{"compound": "manganese palladium arsenide MnPdAs", "space_group": "P4/nmm, #129", "system": "transition: Curie", "method": "PBE force theorem, mean field", "mean-field TC from force-theorem exchange parameters [K]": 424}